First-principles data

Q: What does r²SCAN give for Mo3Zr2Si4(010) surface (space group P2_1/c) (t_film = 10.1 Å)?
A: The work function is 3.65 eV.

Task: estimate the HSE12s result for Ag6Pd7(10-11) surface (space group R-3m) (t_film = 13.3 Å).
Answer: work function 4.48 eV

Q: What does mBEEF give for Ti2CaN3(010) surface (space group Immm) (t_film = 4.1 Å)?
A: The work function is 2.33 eV.

Task: estimate the r²SCAN result for CuYSi(11-20) surface (space group P-6m2) (t_film = 4.1 Å).
Answer: work function 3.63 eV